180° DW on (101̄0) in wurtzite-type Ga₀.₆₈₅Sc₀.₃₁₅N, IDB* zigzag inversion boundary, a single random decoration of 216 lattice sites
functional: r2SCAN+rVV10
mean bond length of Ga (inside a domain): 1.960 Å
mean bond length of Sc (inside a domain): 2.076 Å
mean bond length of Ga (at the wall): 1.954 Å
mean bond length of Sc (at the wall): 2.087 Å

180° DW on (101̄0) in wurtzite-type Ga₀.₅₈₃Y₀.₄₁₇N, IDB* zigzag inversion boundary, a single random decoration of 216 lattice sites
functional: r2SCAN+rVV10
mean bond length of Ga (inside a domain): 1.988 Å
mean bond length of Y (inside a domain): 2.271 Å
mean bond length of Ga (at the wall): 1.981 Å
mean bond length of Y (at the wall): 2.274 Å

180° DW on (112̄0) in wurtzite-type GaN, armchair inversion domain boundary, +1% biaxial strain perpendicular to the c axis
functional: r2SCAN+rVV10
mean bond length of Ga (inside a domain): 1.954 Å
mean bond length of Ga (at the wall): 1.949 Å
mean bond length of Ga (at the moving wall's transition state): 1.943 Å

Ga-doped rutile TiO₂ with 2 Ga replacing Ti and 1 O vacancy per 8 formula units, (110) film, biaxial strain ε = 0%, minimum-energy configuration among those sampled, Cm space group
functional: r2SCAN+rVV10
remark: not checked against measurements; for one orientation of the dopants
mean bond length of Ga: 1.922 Å
shortest bond of Ga: 1.870 Å
effective coordination number of Ga: 4.9
largest displacement of Ga from its ideal site: 0.37 Å
mean bond length of Ti: 1.940 Å
shortest bond of Ti: 1.745 Å